{"formula": "Mo(110) surface with a 1/2 ML (2×1) oxygen overlayer in threefold sites", "case": "surface Mo atom (bonded to 2 O and 10 Mo, and to O of the adsorbate; 1.1 Å below the adsorbate-free surface's top heavy atom) beside intact adsorbed MeCHO, coverage 0.89 per nm²", "xc": "r2SCAN+rVV10", "length of the shortest molybdenum–oxygen bond [Å]": 2.05, "longest Mo–O bond length [Å]": 2.08, "lower end of the Mo–Mo bond-length range [Å]": 2.59, "maximum Mo–Mo bond length [Å]": 3.21, "r(Mo_surf–O_ads) [Å]": 2.20}